Simulation summary

r2SCAN+U run on Cu13Mg3Co4Pt3Rh3O26 [R3] finished: K0 = 171 GPa
rev-vdW-DF2 run on LiPt2 [R-3m] finished: mass per unit volume = 15.22 g/cm3, E_compound − E_competing phases = 141 meV per atom, DOS at EF = 0.64 per eV per atom
r2SCAN run on ordered Mg0.2Zn0.8O [Imm2] finished: formation energy = -1.87 eV atom⁻¹
AMSET (on r2SCAN's bands) run on Y3ONS2 [C2/m] finished: electron mobility in the photodiode = 15.6 cm²/(V s), photodiode hole mobility μh = 16.9 cm²/(V s)
r2SCAN+rVV10 run on Rb2BaGeTe4 [P21212] finished: formation energy = -1.09 eV atom⁻¹
r2SCAN+U run on MgCo2V2O8 [C2/m] finished: shear elastic modulus = 63 GPa, modulus of elasticity = 163 GPa
r2SCAN, from the optical spectrum run on Nb2ON2F [I4/mmm] finished: intraband plasma frequency = 4.71 eV
HSE06 run on Zn2Ga3RhO8 [R-3m] finished: calculated direct gap Eg^dir = 3.64 eV
r2SCAN run on CoCu [P-3m1] (remark: the magnetic order is undecided) finished: maximum magnetic moment on an individual atom = 1.94 Bohr magnetons, magnetization = 0.00 T, magnitude of the spin polarization at the Fermi level = 0.00 %, ferromagnetic stabilization energy relative to the lowest competing magnetic order = -1 meV per magnetic atom
r2SCAN run on Li6Mg2SnS6 [R-3] finished: shear elastic modulus = 33 GPa, modulus of elasticity = 83 GPa
r2SCAN run on Dy2S3 [Pnma], gap: G0W0, wavelength: 589, thickness: 500 (remark: 4f levels left out) finished: calculated EP at the smallest direct gap = 0.00 eV
HSE06 run on ordered MgGaSbTe0.5Se0.5 [Pm] finished: calculated direct gap Eg^dir = 1.65 eV